First-principles data

| Compound | Symmetry | Method | Electronic permittivity by r2SCAN |
|---|---|---|---|
| Ba3GaSnH5 | R3m | r²SCAN | 7.53 |
| AgIO3 (silver(I) iodate) | P2_12_12_1, no. 19 | r²SCAN | 4.30 |
| Ca3SiH2 | Cmcm, no. 63 | r²SCAN | 10.45 |
| Li7Si2O6(AsO4) | Cm, no. 8 | r²SCAN | 2.62 |